PET-MAD-S 1.6 (machine-learned potential) gives LiInIr4O8 (F-43m) (+2% biaxial strain in the (001) plane, other dimensions held) an elastic strain energy of 9.215 meV atom⁻¹ and an average in-plane stress (tensile positive) of 5.935 GPa.

MACE-MPA-0 (machine-learned potential) gives orthorhombic Co1 Fe2 Mn1 (Pmmm, No. 47) (uniaxial [100] strain of -2.25%) an elastic strain energy of 2.191 meV atom⁻¹ and a σ_uniaxial (tensile > 0) of -2.760 GPa.

PET-MAD-S 1.6 (machine-learned potential) gives ZrMoCN (P-3m1) (+3% biaxial strain in the (0001) plane, other dimensions held) an elastic strain energy of 34.68 meV atom⁻¹ and an average in-plane stress (tensile positive) of 15.23 GPa.

PET-OMat-S (machine-learned potential) gives rhombohedral Ge1 Li2 O6 Te1 (R3, No. 146) ((11-20) biaxial strain, ε = -1.5%) an elastic strain energy of 4.452 meV atom⁻¹ and an average in-plane stress (tensile positive) of -5.050 GPa.

GGA-PBE gives a free-standing 2D crystal of ordered HfS1.5Se0.5 (+3% in-plane uniaxial strain perpendicular to the shortest lattice vector, other dimensions fixed) an elastic strain energy of 7.883 meV atom⁻¹ and an in-plane uniaxial stress (+ tensile, − compressive) of 2.177 N/m.

Buckingham (force field) predicts that cubic titania (Fd-3m, No. 227) ((001) biaxial strain, ε = -1.2%) has an elastic strain energy of 0.669 meV atom⁻¹ and an average in-plane stress (tensile positive) of -0.348 GPa.

Tersoff (force field) predicts that a sheet of C (+1.5% biaxial strain in its plane) has an elastic strain energy of 13.76 meV atom⁻¹ and a mean in-plane 2D stress (positive = tensile) of 5.275 N/m.

PBE+D3(BJ) gives hexagonal silicon dioxide (P6222, No. 180) (under biaxial strain of +3% in the (11-20) plane, other dimensions fixed) an elastic strain energy of 21.54 meV atom⁻¹ and an average in-plane stress (tensile positive) of 7.980 GPa.

PBE+D3(BJ) gives W2S3Se (P-3m1) (+2.4% biaxial strain in the (0001) plane, other dimensions held) an elastic strain energy of 17.73 meV atom⁻¹ and an average in-plane stress (tensile positive) of 6.258 GPa.

rigid-ion Morse (force field) gives tetragonal Ba2 O6 Sn1 Ti1 (P4/mmm, No. 123) ((001) biaxial strain, ε = +1.5%) an elastic strain energy of 4.695 meV atom⁻¹ and an average in-plane stress (tensile positive) of 3.640 GPa.

PET-OMAD-S (machine-learned potential) predicts that Cd2SeTe (Cm) (-2% biaxial strain in the (001) plane) has an elastic strain energy of 6.077 meV atom⁻¹ and an average in-plane stress (tensile positive) of -1.591 GPa.

GGA-PBE predicts that rhombohedral C1 Hg1 K4 S1 (R3m, No. 160) ((0001) biaxial strain, ε = +2%) has an elastic strain energy of 3.495 meV atom⁻¹ and an average in-plane stress (tensile positive) of 0.881 GPa.

rigid-ion Morse (force field) predicts that pyrophanite (MnTiO3) (R-3) (+3.38% shear strain between [1-100] and [11-20]) has an elastic strain energy of 3.627 meV atom⁻¹ and a stress in shear of 3.056 GPa.

MACE-MPA-0 (machine-learned potential) gives orthorhombic Al1 In2 P2 Sb1 (Imm2, No. 44) ((001) biaxial strain, ε = -1%) an elastic strain energy of 1.279 meV atom⁻¹ and an average in-plane stress (tensile positive) of -0.756 GPa.

GGA-PBE predicts that zinc-blende SiGe (F-43m) (+3.6% shear strain between [110] and [001]) has an elastic strain energy of 5.973 meV atom⁻¹ and a stress in shear of 2.402 GPa.

PET-MAD-S 1.6 (machine-learned potential) predicts that monoclinic ordered Ga0.5Al0.5N (Pm, No. 6) ((010) biaxial strain, ε = -2.4%) has an elastic strain energy of 15.67 meV atom⁻¹ and an average in-plane stress (tensile positive) of -9.666 GPa.

PET-MAD-S 1.6 (machine-learned potential) gives monoclinic As1 In8 N7 (Cm, No. 8) (under biaxial strain of +2% in the (100) plane, other dimensions fixed) an elastic strain energy of 11.07 meV atom⁻¹ and an average in-plane stress (tensile positive) of 5.018 GPa.

GGA-PBEsol predicts that cubic BZO (Pm-3m, No. 221) ((111) biaxial strain, ε = +1%) has an elastic strain energy of 2.801 meV atom⁻¹ and an average in-plane stress (tensile positive) of 2.998 GPa.

PET-OMAD-S+D3(BJ) (machine-learned potential) gives Li4NaF5 (I4/mmm) (+2.25% shear strain between [001] and [100]) an elastic strain energy of 0.574 meV atom⁻¹ and a stress in shear of 0.932 GPa.

PET-OMat-S (machine-learned potential) gives monoclinic Nb1 Si4 W1 (C2/m, No. 12) ((100) biaxial strain, ε = +1.5%) an elastic strain energy of 8.795 meV atom⁻¹ and an average in-plane stress (tensile positive) of 6.102 GPa.

PET-OMAD-S (machine-learned potential) predicts that monoclinic ordered Mg0.5Zn0.5SnO3 (Pm, No. 6) (uniaxial [010] strain of +1.5%) has an elastic strain energy of 0.637 meV atom⁻¹ and a σ_uniaxial (tensile > 0) of 1.146 GPa.

SevenNet-l3i5 (machine-learned potential) gives ZrSi2 (Cmcm) (-0.5% biaxial strain in the (001) plane) an elastic strain energy of 0.546 meV atom⁻¹ and an average in-plane stress (tensile positive) of -1.033 GPa.

r²SCAN gives monoclinic ordered Hf0.5Ti0.5O2 (P21/c, No. 14) (uniaxial [100] strain of +2%) an elastic strain energy of 2.750 meV atom⁻¹ and a σ_uniaxial (tensile > 0) of 3.904 GPa.

PBE+SOC predicts that a sheet of Tl2O (-1.5% biaxial strain in its plane) has an elastic strain energy of 2.217 meV atom⁻¹ and a mean in-plane 2D stress (positive = tensile) of -0.649 N/m.